First-principles data

orthorhombic KBi2CuS4 [#36], missing K atom (VK)
functional: DD-RSH-CAM
remark: further charges may be stable
transition level above valence band (0/-1): 0.84 eV
transition level below conduction band (0/-1): 0.79 eV